Formula, Symmetry, Case, measured, Method, Result
orthorhombic Mg₂TaN₃ (magnesium tantalum nitride), Cmc2₁, -, -, r²SCAN, density 5.70 g/cm³; energy above competing phases 53 meV/atom; cohesive energy 5.56 eV/atom
tetragonal TlNiS (thallium nickel sulfide), I4₁/a, -, -, LDA, density 9.22 g/cm³; energy above competing phases 60 meV/atom; states at Fermi level 0.81 per eV per atom
orthorhombic intermetallic RaNi₂Zn, Pmma, -, -, r²SCAN, density 7.82 g/cm³; energy above competing phases 96 meV/atom; cohesive energy 3.09 eV/atom; states at Fermi level 0.59 per eV per atom
monoclinic MgHf₅N₆ (magnesium hafnium nitride), C2/m, -, -, r²SCAN, density 12.19 g/cm³; energy above competing phases 22 meV/atom; cohesive energy 7.08 eV/atom; states at Fermi level 0.23 per eV per atom
half-Heusler ZrRhSb, -, -, -, r²SCAN, density 8.39 g/cm³; energy above competing phases -315 meV/atom; cohesive energy 5.68 eV/atom
ZnBe2Se3, Cc, -, -, r2SCAN+rVV10, density 4.74 g/cm³; energy above competing phases 12 meV/atom; cohesive energy 3.82 eV/atom
orthorhombic intermetallic Y₂MgCo₂, Immm, -, -, r²SCAN, density 5.26 g/cm³; energy above competing phases 66 meV/atom; cohesive energy 3.94 eV/atom; states at Fermi level 0.55 per eV per atom
BiGa8V7O24, P-3m1, -, -, r2SCAN+U, density 5.87 g/cm³; energy above competing phases 72 meV/atom
rhombohedral Zn₂Sc₂O₅ (zinc scandium oxide), R3m, -, -, r²SCAN, density 4.55 g/cm³; energy above competing phases 106 meV/atom; cohesive energy 5.57 eV/atom
tetragonal SrCd₂Ge₂ (strontium cadmium germanide), I4/mmm, -, "density = 6.28 g/cm³ (ThCr2Si2 type, X-ray density, X-ray diffraction)", r²SCAN, density 6.35 g/cm³; energy above competing phases 16 meV/atom; cohesive energy 2.70 eV/atom; states at Fermi level 0.41 per eV per atom
monoclinic Ac₅Te₇ (actinium telluride), C2/m, -, -, r2SCAN+rVV10, density 7.00 g/cm³; energy above competing phases 47 meV/atom; cohesive energy 4.91 eV/atom; states at Fermi level 0.16 per eV per atom
cubic intermetallic Fe₃Zn, Pm3̄m, -, -, r²SCAN, density 8.00 g/cm³; energy above competing phases 25 meV/atom; cohesive energy 3.85 eV/atom; states at Fermi level 0.67 per eV per atom
rhombohedral CuAl₃₁O₄₈ (copper aluminum oxide), R3, -, -, r²SCAN, density 4.06 g/cm³; energy above competing phases 6 meV/atom; cohesive energy 6.36 eV/atom
monoclinic Cu₂ZnGeTe₂S₂, C2, -, -, r²SCAN, density 5.39 g/cm³; energy above competing phases 58 meV/atom; cohesive energy 3.31 eV/atom
rhombohedral Nb₁₄Al₂₈C₃₅O, R3, spin-paired calculation, -, r²SCAN, density 4.71 g/cm³; cohesive energy 6.22 eV/atom; states at Fermi level 0.136 per eV per atom
cubic PdGe₃₂Si₃₁, P4̄3m, -, -, r²SCAN, density 4.01 g/cm³; energy above competing phases 47 meV/atom; cohesive energy 4.23 eV/atom; states at Fermi level 0.09 per eV per atom
ScMgCo4B4, I41/amd, no spin, -, r²SCAN, density 5.87 g/cm³; cohesive energy 5.31 eV/atom; states at Fermi level 0.387 per eV per atom
tetragonal intermetallic Cr₂MnFeAl₂, P4mm, -, -, r²SCAN, density 5.42 g/cm³; energy above competing phases 91 meV/atom; cohesive energy 3.80 eV/atom; states at Fermi level 0.62 per eV per atom
rhombohedral As₂Se₃, R3̄m, spin-paired calculation, As2Se3 (amorphous): density = 4.63 g/cm³; As2Se3 (phase not stated): cohesive energy = 2.93 eV per atom (heats of formation), r2SCAN+rVV10, density 5.56 g/cm³; cohesive energy 2.94 eV/atom
Y4Ga3Si, Pmm2, -, -, r²SCAN, density 5.27 g/cm³; energy above competing phases 2 meV/atom; cohesive energy 4.52 eV/atom; states at Fermi level 0.49 per eV per atom
rhombohedral Sr₆CaHf(BO₃)₆, R3̄, -, -, r²SCAN, density 4.48 g/cm³; energy above competing phases -4 meV/atom; cohesive energy 6.50 eV/atom
orthorhombic Zr₂CuGeSi₃, Cmcm, -, -, r²SCAN, density 5.87 g/cm³; energy above competing phases 24 meV/atom; cohesive energy 5.31 eV/atom; states at Fermi level 0.28 per eV per atom
marcasite-type OsTe₂, -, -, -, r²SCAN, density 10.61 g/cm³; energy above competing phases -146 meV/atom; cohesive energy 4.37 eV/atom
orthorhombic ZnGeAsP, I2₁2₁2₁, -, -, r²SCAN, density 4.78 g/cm³; energy above competing phases 7 meV/atom; cohesive energy 3.15 eV/atom
Cu4Al7GeO16, P2/m, -, -, r2SCAN+U, density 4.81 g/cm³; energy above competing phases 58 meV/atom; states at Fermi level 0.33 per eV per atom
ZrRh36Sn23, R3, -, -, r²SCAN, density 10.14 g/cm³; energy above competing phases 88 meV/atom; cohesive energy 4.97 eV/atom; states at Fermi level 0.28 per eV per atom
tetragonal intermetallic LaPd₂Al₂, P4/nmm, -, -, r2SCAN+rVV10, density 6.90 g/cm³; energy above competing phases 7 meV/atom; cohesive energy 4.99 eV/atom; states at Fermi level 0.71 per eV per atom
HP-Bi2O3, P31c, -, "Bi2O3 (P21/c): cohesive energy = 1735.6 kJ/mol (298 K, standard enthalpy of atomisation); Bi2O3 (α (bismite), P21/c): density = 9.37 g/cm³ (calculated from unit cell, X-ray density)", r²SCAN, density 9.64 g/cm³; energy above competing phases 35 meV/atom; cohesive energy 3.87 eV/atom
cubic PbTiO₃, Pm3̄m, -, PbTiO3 (P4mm): density = 7.78 g/cm³ (ceramic), r2SCAN+rVV10, density 8.33 g/cm³; energy above competing phases 19 meV/atom; cohesive energy 5.90 eV/atom
orthorhombic intermetallic Ca₂Ni₂Zn, Immm, -, -, r2SCAN+rVV10, density 4.68 g/cm³; energy above competing phases -7 meV/atom; cohesive energy 3.37 eV/atom; states at Fermi level 0.50 per eV per atom
tetragonal MgFe₂O₄ (magnesium iron oxide), P4₁22, -, "MgFe2O4 (spinel, Fd-3m): density = 4.52 g/cm³ (given as specific gravity)", r2SCAN+U, density 4.52 g/cm³; energy above competing phases -24 meV/atom
orthorhombic MnCoP (manganese cobalt phosphide), Pnma, -, -, r²SCAN, density 7.10 g/cm³; energy above competing phases -103 meV/atom; cohesive energy 4.41 eV/atom; states at Fermi level 0.29 per eV per atom